First-principles data

Task: estimate the vdW-DF-C09 result for AlAsO4 (I-4).
Answer: elastic constant C$_{33}$ 44.93 GPa, elastic constant C$_{44}$ 16.58 GPa, Poisson's ratio from the Hill-averaged bulk and shear moduli 0.283, aggregate compressional wave velocity V$_P$ 3.696 km/s, aggregate shear-wave velocity V$_S$ 2.034 km/s and θ$_D$^el 274.6 K

Q: What does DFT (PBEsol) give for AgHg$_2$F$_3$ (P$\bar{3}$m1)?
A: The computed electronic band gap is 0.00 eV.